| compound | system | method | remark | result |
|---|---|---|---|---|
| amorphous SiO2 with 4.1 OH per nm² | reaction O-H* + HfCp(NMe2)3 → O-Hf(C5H5)(NMe2)2* + HNMe2 (HfCp(NMe2)3 = (cyclopentadienyl)tris(dimethylamido)hafnium) at a full inhibitor layer of benzotriazole (bound by benzotriazole + OH* → C6H4N3* + H2O; 2.1 per nm²), 1.45 nm² cell, gas at 10 Pa | transition-state theory on r²SCAN+rVV10 | not checked against measurements; from a constrained structure, not a true saddle; one patch of a glass that a learned potential made; the slab has a lower form; the top may be a constrained point on the way into the layer; with estimated vibrations | log10 of the net turnover frequency in s⁻¹ at 150 °C, neglecting competing reactions 2.9; log10 of the net turnover frequency in s⁻¹ at 250 °C, neglecting competing reactions 1.7; log10 of the net turnover frequency in s⁻¹ at 350 °C, neglecting competing reactions 1.0 |
| amorphous Si3N4, surface groups: 4.3 NH2/nm² + 4.3 NH/nm² | reaction WCl5 → WCl5* (in which the surface's Si-N bond parts), in-plane cell area 1.16 nm², pressure of the gas 10 Pa | transition-state theory on HSE06-D3(BJ)//r²SCAN+rVV10 | r2SCAN+rVV10 missed its lab check on sticking probabilities; includes a surface proton's move; its edge-sharing tetrahedra may be unusually reactive; one patch of a glass that a learned potential made; the product can fall back, so it assumes a further step that takes 1 s; the slab has a lower form; with estimated vibrations | log10 of the net turnover frequency in s⁻¹ at 150 °C, neglecting competing reactions -7.7; log10 of the net turnover frequency in s⁻¹ at 250 °C, neglecting competing reactions -6.2; log10 of the net turnover frequency in s⁻¹ at 350 °C, neglecting competing reactions -5.3; log10 of the net turnover frequency in s⁻¹ at 450 °C, neglecting competing reactions -4.6 |